Computed values

With PBE, we obtain for SrCuF3 (#10) an average nearest-neighbor distance at the 6-coordinate Sr site of 2.454 angstrom.